First-principles data

Calculations on LiMo2O5(AsO4) (Pmmn) with HSE yield a calculated band gap E$_{g}$ of 4.27 eV.

Calculations on yttrium aluminum sulfide (Y$_{6}$AlS$_{5}$) (C2/m) with r²SCAN yield a free-carrier plasma frequency of 4.09 eV, a root-mean-square Fermi velocity of 6.54 ×10⁵ m/s, a ρ$_{0λ}$ product of 19.8 ×10⁻¹⁶ Ω m², a plasma frequency along the direction where it is lowest of 3.94 eV, a max. plasma freq. of 4.33 eV and a product of resistivity and electron mean free path along the most favourable axis of 18.3 ×10⁻¹⁶ Ω m².